Formula  Case  Functional  Mean nearest-neighbour distance [Å]  Vertical distance between the top and bottom atoms [Å]  Minimum distance from Se to its nearest neighbors [Å]  Longest Se bond length in the first coordination shell [Å]  Resulting in-plane strain in the transverse direction [%]
tantalum diselenide (TaSe$_2$)  sheet, uniaxial strain of +2% in the sheet plane, transverse to the shortest primitive vector  PBEsol  2.586  3.324  2.586  2.605  -0.649